Computed values

4H-SiC (P63mc), W on Si's site, on the quasi-cubic site of Si, net spin 1 μB at charge +1 and 2 μB at charge 0 by HSE06 => mass-weighted displacement ΔQ between the charge states (+1/0) 0.86 amu^½ Å, largest displacement of an atom between the charge states (+1/0) 0.06 Å
an O vacancy near the interface of HfO2/SiO2 on Si(110), 2.5 Å into the amorphous SiO2 from interface 1, the upper (110) face of Si against SiO2, at a site bonded to 2 Si by HSE06 (remark: one site in one model; one charge is only metastable; not converged with the cell's size; this method missed its lab check; includes rebonding) => mass-weighted displacement ΔQ between the charge states (+2/+1) 19.8 amu^½ Å
hexagonal La2O3 (P-3m1), Zn on La's site, net spin 3 μB at charge +2 and 2 μB at charge +1 by HSE06 (remark: the same atoms are lower as another defect; the spin is unsure) => mass-weighted displacement ΔQ between the charge states (+2/+1) 3.61 amu^½ Å, largest displacement of an atom between the charge states (+2/+1) 0.18 Å
monoclinic indium gallium zinc oxide (P2/m), oxygen–zinc divacancy (V_O–V_Zn), cation-ordered model, O sublattice site surrounded by 2 Ga + 2 Zn at 1.99 Å on average, spin moment 0 μB at charge +2 and 1 μB at charge +1, higher-energy local minimum at charge +2 by HSE06 (remark: may be a broken-symmetry spin state; one charge is never the lowest (negative U)) => mass-weighted displacement ΔQ between the charge states (+2/+1) 5.25 amu^½ Å, largest displacement of an atom between the charge states (+2/+1) 0.28 Å